rock-salt FeO, based on the r²SCAN + U crystal structure; G₀W₀@r2SCAN+U; calculated bandgap: 1.91 eV
KY(TeO3)2 (Pnma); PBE+D3; calculated bandgap: 2.96 eV